Calculated properties

monoclinic BiPbO₂F (P2₁/m, No. 11), uniaxial [001] strain of -1.5% by DFT-PBEsol (remark: without LO-TO splitting) -> maximum zone-center phonon frequency (no LO-TO splitting) 466 cm⁻¹
rhombohedral Sn₂Ge₃SiN₈ (R3m, No. 160), uniaxial [0001] strain of -1.5% by DFT (r2SCAN) (remark: without LO-TO splitting) -> maximum zone-center phonon frequency (no LO-TO splitting) 917 cm⁻¹